Calculated properties

We ran HSE12s on Au3 Ga4 Pd1 Y2 (P-4m2) (with the lattice vectors of Y2PdCu3Ga4) and found that its calculated energy gap is 0.00 eV. When MgZnSSe (Pm) (+0.8% biaxial strain in the (001) plane) is calculated with DD-r2SCANH, the calculated energy gap is 3.72 eV.